Computed values

crystal & symmetry & theory & calculated electronic band gap [eV] \\
\hline
YLu2TaO7 & Cmcm & GAM & 3.54 \\
Zn$_3$HgOTe$_3$ & R3m & r2SCAN+D3(BJ)-ATM & 0.00 \\